Calculated properties

A slab model of the (101̄1) surface of Co₂PtNi₂ (thickness ≈ 9 Å, indices referred to the ordered cell, Fe substituted for the outermost Co) was studied in PBEsol, where its work function φ equals 4.78 eV.
The (112̄0) facet of InGa₂B₂Sb₅ (R3m) (6.1 Å thick film) was studied in LDA (remark: doubtful: it includes the strain energy of another functional's geometry), where its surface energy σ equals 0.45 J/m2.
O-site Ge (site 4 of 5) in monoclinic indium vanadate (C2/m) (1/16 substitution) was studied in PBEsol (remark: doubtful: two programs disagree under PBEsol), where its largest local magnetic moment (spin contribution) equals 0.658 Bohr magnetons.
A neutral Al-on-Cu antisite in AgCuAl₆ (Fm3̄m) (32-site supercell, all Δμ = 0 relative to the elemental phases) was studied in HSE06 (remark: doubtful: it includes the strain energy of another functional's geometry), where its formation energy E_f equals 0.10 eV.